Simulation summary

DFT-r2SCAN predicts that the Fe3GaGe2Zr3(0001) surface (No. 189) (top layer Fe3Ge2, then Zr3Ga) has an electron work function of 4.42 eV.
r2SCAN with HSE06 band edges gives a Eu-on-Tl substitution (Eu(Tl)) in AlO4SiTl (No. 62) (Δμ at the growth limit of lowest defect ΔH_f) (remark: further charges may be stable) a defect formation energy of the +2 charge state for E_F at the valence band edge of -4.19 eV and a defect formation energy of the +1 charge state for E_F at the valence band edge of -2.65 eV.
DFT-HSE06 gives a missing Sr atom (v(Sr)) in GaN3Sr3 (No. 176) a (2+/3+) CTL above the VBM of 0.09 eV and a (2+/3+) CTL below the CBM of 1.33 eV.
DD-RSH-CAM predicts that a Ga-on-Ge substitution (Ga(Ge)) in GeS7Sb4 (No. 11) has a (-/+) CTL above the VBM of 1.06 eV and a (-/+) CTL below the CBM of 0.54 eV.